Simulation summary

Calculations on one NO molecule in amorphous SiO₂ containing one OH for every six silicon atoms (simulated as Si₃₆O₇₅H₆) with PBE0-D3(BJ) on r2SCAN+rVV10 geometries (remark: not checked against measurements; the glass is a bond-switching model; the search can miss sites where the gas takes an electron or reacts; in some cells the top is approximate, as no saddle converged, or what the saddle joins is unconfirmed) yield a median activation energy of permeability for 5 model cells (peak of the lowest-barrier path across the glass, gas-phase reference) of 0.63 eV and an energy barrier for diffusion along the easiest path through the glass (highest point minus lowest-energy site, median of 5 supercells) of 0.89 eV.
With rev-vdW-DF2 on r2SCAN+rVV10 geometries, we obtain for one H2O molecule in non-crystalline As₂Se₃ (at the bottleneck of one simulation cell, centered 2.18 Å from the nearest atom of the unperturbed glass, shortest guest–host contact H···Se 2.22 Å) (remark: not checked against measurements; a learned potential made the glass; a lower path may be missing) an ETS − E_gas for permeation (TS: highest point of the easiest path through the glass, gas: free-gas reference state) of 0.30 eV and a diffusion energy barrier ΔE_diff (top of the easiest pathway through the glass, with the lowest-energy site as zero) of 0.86 eV.
Calculations on one H2 molecule in non-crystalline La₂Si₂O₇ with PBE0-D3(BJ) on r2SCAN+rVV10 geometries (remark: not checked against measurements; a learned potential made the glass; in some cells a lower path may be missing, or the barrier is only a lower bound for its path, or a structure isn't fully relaxed, or the top is approximate, as no saddle converged) yield a median activation energy of permeability for 5 model cells (peak of the lowest-barrier path across the glass, gas-phase reference) of 0.88 eV and an energy barrier for diffusion along the easiest path through the glass (highest point minus lowest-energy site, median of 5 supercells) of 1.02 eV.
With r2SCAN+rVV10, we obtain for one H2O molecule in borosilicate glass (Si₃₀B₈O₇₂ model, Si:B = 15:4) (remark: not checked against measurements; the glass is a bond-switching model; in some cells what the saddle joins is unconfirmed, or the barrier is only a lower bound for its path, or a lower path may be missing) a median activation energy of permeability for 5 model cells (peak of the lowest-barrier path across the glass, gas-phase reference) of 0.12 eV, an E_top − E_gas for permeation, ZPE included (highest point of the easiest path through the glass above the free-gas level, 5-cell median) of 0.25 eV, an energy barrier for diffusion along the easiest path through the glass (highest point minus lowest-energy site, median of 5 supercells) of 0.95 eV and a migration energy Em including zero-point energy (highest point of the easiest path across the glass, relative to the most stable site, 5-cell median) of 0.88 eV.
With r2SCAN on r2SCAN+rVV10 geometries, we obtain for one Xe atom in a-SiO₂ (normal density, bond-switching model) (at one cell's bottleneck, in a ring of 7 Si and 7 O atoms, centred 2.19 Å from the nearest atom of the undisturbed glass, closest contact Xe to O 2.77 Å) (remark: not checked against measurements; the glass is a bond-switching model) an ETS − E_gas for permeation (TS: highest point of the easiest path through the glass, gas: free-gas reference state) of 3.61 eV and a diffusion energy barrier ΔE_diff (top of the easiest pathway through the glass, with the lowest-energy site as zero) of 3.61 eV.
Calculations on one Kr atom in organosilicate glass (SiCOH) with one methyl group to each Si (modelled as Si22C22O33H66) (at one cell's bottleneck, centred 1.68 Å from the nearest atom of the undisturbed glass, closest contact Kr to H 2.71 Å) with r2SCAN on r2SCAN+rVV10 geometries (remark: not checked against measurements; the glass is a bond-switching model; the gas only turns or shifts at the saddle; the top is approximate, as no saddle converged) yield an ETS − E_gas for permeation (TS: highest point of the easiest path through the glass, gas: free-gas reference state) of 0.61 eV and a diffusion energy barrier ΔE_diff (top of the easiest pathway through the glass, with the lowest-energy site as zero) of 0.59 eV.
With rev-vdW-DF2 on r2SCAN+rVV10 geometries, we obtain for one He atom in non-crystalline Hf₂Si₂O₅N₂ (at one cell's bottleneck, in a ring of 2 Hf, 6 Si, 1 N and 7 O atoms, centred 1.97 Å from the nearest atom of the undisturbed glass, closest contact He to O 2.19 Å) (remark: not checked against measurements; a learned potential made the glass) an ETS − E_gas for permeation (TS: highest point of the easiest path through the glass, gas: free-gas reference state) of 0.68 eV and a diffusion energy barrier ΔE_diff (top of the easiest pathway through the glass, with the lowest-energy site as zero) of 0.71 eV.
With r2SCAN+rVV10, we obtain for one Cl2 molecule in borophosphosilicate glass with three B and two P to 14 Si (modelled as Si28B6P4O75) (at one cell's bottleneck, in a ring of 8 Si, 1 B, 2 P and 11 O atoms, centred 1.82 Å from the nearest atom of the undisturbed glass, closest contact Cl to O 2.68 Å) (remark: not checked against measurements; the glass is a bond-switching model) an ETS − E_gas for permeation (TS: highest point of the easiest path through the glass, gas: free-gas reference state) of 1.04 eV, a diffusion energy barrier ΔE_diff (top of the easiest pathway through the glass, with the lowest-energy site as zero) of 1.57 eV and a zero-point energy correction to the permeation barrier of 0.04 eV.
Calculations on one H2O molecule in non-crystalline Na₂Si₂O₅ (at one cell's bottleneck, in a ring of 1 Na, 5 Si and 6 O atoms, centred 2.21 Å from the nearest atom of the undisturbed glass, closest contact H to O 1.58 Å) with PBE0-D3(BJ) on r2SCAN+rVV10 geometries (remark: not checked against measurements; a learned potential made the glass; for the intact gas, which may also react with the glass; a lower path may be missing) yield an ETS − E_gas for permeation (TS: highest point of the easiest path through the glass, gas: free-gas reference state) of 0.12 eV and a diffusion energy barrier ΔE_diff (top of the easiest pathway through the glass, with the lowest-energy site as zero) of 1.38 eV.
With rev-vdW-DF2 on r2SCAN+rVV10 geometries, we obtain for one triplet O2 molecule in amorphous MgSiO3 (at one cell's bottleneck, in a ring of 4 Mg, 2 Si and 6 O atoms, centred 1.98 Å from the nearest atom of the undisturbed glass, closest contact O to Mg 2.11 Å) (remark: not checked against measurements; a learned potential made the glass; bonds of the glass change; the search can miss sites where the gas takes an electron or reacts; counted from a lower form of the glass; the gas is partly an ion, which semilocal DFT favours) an ETS − E_gas for permeation (TS: highest point of the easiest path through the glass, gas: free-gas reference state) of 2.25 eV and a diffusion energy barrier ΔE_diff (top of the easiest pathway through the glass, with the lowest-energy site as zero) of 2.44 eV.
With r2SCAN on r2SCAN+rVV10 geometries, we obtain for one H2 molecule in silicon-rich amorphous SiN:H containing 13 at.% hydrogen (modeled as Si₅₂N₅₆H₁₆) (at one cell's bottleneck, in a ring of 9 Si and 5 N atoms, centred 1.3 Å from the nearest atom of the undisturbed glass, closest contact H to H 1.91 Å) (remark: not checked against measurements; the glass is a bond-switching model) an ETS − E_gas for permeation (TS: highest point of the easiest path through the glass, gas: free-gas reference state) of 1.29 eV and a diffusion energy barrier ΔE_diff (top of the easiest pathway through the glass, with the lowest-energy site as zero) of 1.31 eV.
With r2SCAN on r2SCAN+rVV10 geometries, we obtain for one N2 molecule in non-crystalline Sc₂O₃ (at one cell's bottleneck, in a ring of 5 Sc and 5 O atoms, centred 1.63 Å from the nearest atom of the undisturbed glass, closest contact N to O 2.22 Å) (remark: not checked against measurements; a learned potential made the glass; bonds of the glass change; for the intact gas, which may also react with the glass; a lower path may be missing) an ETS − E_gas for permeation (TS: highest point of the easiest path through the glass, gas: free-gas reference state) of 4.92 eV and a diffusion energy barrier ΔE_diff (top of the easiest pathway through the glass, with the lowest-energy site as zero) of 2.75 eV.